At the DFT-HSE06 level, a neutral vacancy on the phosphorus sublattice (site 3 of 3) in monoclinic In₆P₃As₂Sb (Pm) (24-atom cell) (remark: doubtful: the moment doesn't fit the electron count, so bands are partly filled on this k-mesh) shows a calculated energy gap between occupied and unoccupied states of 0.000 eV, a total spin magnetic moment of the cell of 0.750 μ_B and a highest spin moment of any atom of 0.097 μ_B.

At the DFT-HSE06 level, tetragonal Zr₈Ga₂BC (P422) shows a calculated VBM–CBM gap of 0.00 eV.

According to DFT-r2SCAN, the (10-10) facet of hexagonal BaCu₂In (P6₃/mmc) (3.9 Å film) has an electron work function of 3.31 eV.

According to OFR2, monoclinic Ta₄SeS₁₁ (Pm) (remark: doubtful: it includes the strain energy of another functional's geometry) has an enthalpy of mixing ΔH_mix from the P21/m end members TaSe₃ and TaS₃ of -10.68 meV per atom.

According to DFT-PBEsol, the (100) facet of tetragonal BaSr₃Sb₂O (I4mm) (7.4 Å film) has an electron work function of 3.01 eV.

According to DFT-r2SCAN, the (010) facet of monoclinic CaAg₂ZnF₈ (C2/m) (10.3 Å film) has an avg. NN distance r_NN of 2.053 Å, a vertical distance between the film's topmost and bottommost nuclei of 9.245 Å and a minimum interatomic distance of 1.904 Å.

At the MVS level, the (100) surface of Ta5Mo (C2/m) (9.8 Å film) shows an electron work function of 3.69 eV.

At the HISS level, cubic Nb₉Mo₇ (Pm-3m) shows a mean density of states in a window of roughly ±0.4 eV centred on E_F of 0.663 states/eV per atom.